amorphous InGaZnO4 (a-InGaZnO4), In atom (bonded to 6 O at 2.09 to 2.51 Å), pristine structure from quench run 8 / r²SCAN with semicore states (remark: such values missed their lab check, which had only other elements; a learned potential made the glass) / ¹¹⁵In quadrupole coupling C_Q (eQV_zz/h) -288 MHz